Computed values

According to transition-state theory on r²SCAN+rVV10, HfCl4 adsorbed on a full inhibitor layer of p-toluidine (bound by toluidine + OH* → C7H8N* + H2O; 4.2 per nm²) on amorphous HfO2 surface with an OH density of 6.7 nm⁻² (1.19 nm² supercell, gas pressure 10 Pa) (remark: not checked against measurements; one patch of a glass that a learned potential made; with estimated vibrations) has a log10 of the equilibrium fractional coverage by the intact molecule, ignoring reactions (250 °C) of -9.7.

According to rev-vdW-DF2//r²SCAN+rVV10, (1,3-cyclohexadiene)(methylcyclopentadienyl)iridium adsorbed on a full inhibitor layer of aniline (bound by aniline → C6H6N* + ½ H2; 5.4 per nm²), less one molecule per cell, on Cu (111), bare (1.48 nm² supercell) (remark: not checked against measurements) has a molecular adsorption energy (negative if bound) of -0.56 eV.

At the r²SCAN+rVV10 level, the reaction [C2H3O2]* + WF6 → F* + [C2H3O2]WF5* at a full inhibitor layer of acetic acid (bound by AcOH → C2H3O2* + ½ H2; 7.4 per nm²), less one molecule per cell, on W (110), bare (1.48 nm² supercell) (remark: an unconfirmed saddle) shows a Bader charge of the reacting O atom at the transition state of -1.20 e and a Bader charge of the reacting F atom at the transition state of -0.72 e.

According to transition-state theory on optB88-vdW//r²SCAN+rVV10, the reaction [CH3O3S]* + Ru(tmm)(CO)3 → [CH3O3S]Ru(tmm)(CO)2* + CO (Ru(tmm)(CO)3 = tricarbonyl(trimethylenemethane)ruthenium) at a full inhibitor layer of methanesulfonic acid (bound by MeSO3H → CH3SO3* + ½ H2; 5.6 per nm²) on clean TiN (100) facet (1.78 nm² supercell, gas pressure 10 Pa) (remark: not checked against measurements; with estimated vibrations) has a log10 of the reverse rate constant in s⁻¹ (250 °C) of 8.1, a Arrhenius activation energy of desorption of the gaseous product (250 °C) of 0.23 eV, a log10 of the rate constant of desorption of the gaseous product in s⁻¹ (250 °C) of 11.8 and a log10 of the reaction probability per collision (250 °C) of -18.6.

At the rev-vdW-DF2//r²SCAN+rVV10 level, tris(acetylacetonato)ruthenium adsorbed on a full inhibitor layer of acetic acid (bound by AcOH → C2H3O2* + ½ H2; 7.6 per nm²) on Ru (0001), bare (1.57 nm² supercell) (remark: not checked against measurements) shows a molecular adsorption energy (negative if bound) of -0.57 eV.

At the transition-state theory on rev-vdW-DF2//r²SCAN+rVV10 level, the reaction [C10H22Si]H* + RuO4 → [C10H22Si]ORuO2(OH)* at a full inhibitor layer of (dimethylamino)dimethyl(octyl)silane (bound by SiMe2(nOct)(NMe2) + H* → SiC10H23* + C2H7N; 2.8 per nm²), less one molecule per cell, on amorphous SiO2 surface with an OH density of 4.1 nm⁻² (1.45 nm² supercell, gas pressure 10 Pa) (remark: not checked against measurements; one patch of a glass that a learned potential made; the reference layer relaxed to a lower form; the slab has a lower form; with estimated vibrations) shows a Arrhenius activation energy of the reaction from the adsorbed state (250 °C) of 0.85 eV, a log10 of the rate constant of the reaction from the adsorbed state in s⁻¹ (250 °C) of 4.3, a log10 of the reverse rate constant in s⁻¹ (250 °C) of 0.5 and a log10 of the reaction probability per collision (250 °C) of -9.2.